Calculated properties

Compound & Space group & System & Functional & Remark & Heat of solution from its element [eV] \\
\hline
CoPt3 & Pm-3m & dilute Sn solute & r2SCAN & it replaces Co; with a chemical potential of -0.44 eV for the replaced atom & -1.01 \\
tetragonal SRO & #140 & dilute N-for-O substitution & r2SCAN & with a chemical potential of -1.92 eV for the replaced atom & 0.64 \\
rhombohedral PtTe & #166 & dilute limit of Si doping & r2SCAN+rVV10 & it replaces Te; with a chemical potential of -0.73 eV for the replaced atom & -0.63 \\
hexagonal CaPt$_{2}$ & #194 & dilute limit of Al doping & r2SCAN & it replaces Pt; with a chemical potential of -0.75 eV for the replaced atom & -1.58 \\